reaction Ru(tmm)(CO)3* → Ru(tmm)(CO)2* + CO* on Ru(0001) precovered with 1.9 tmm per nm², 1.59 nm² cell, tmm: trimethylenemethane
functional: rev-vdW-DF2
Ru-C distance in the transition state (breaking bond): 2.86 Å
magnitude of the transition state's imaginary frequency (rigid slab): 81 cm-1
net Bader charge on the adsorbate in the transition state: -1.12 e
zero-point correction to the forward barrier: 0.00 eV